DFT results

- α-cristobalite SiO2(101) with 4.9 single silanols per nm², band of the antisymmetric C-H stretch of CH2 bonded to C and N (2 modes per cell) at the reacting site after the step O-SiMe3* + SiH2(NEt2)2 → O-SiH2(NEt2)* + SiMe3(NEt2) (earlier: SiMe3(NMe2) binds at O-H and loses NMe2 as HNMe2), 1.6 nm² cell: rev-vdW-DF2 (remark: not checked against measurements; the product may have lower forms) infrared intensity (per cell, field normal to the surface) 1.8 km/mol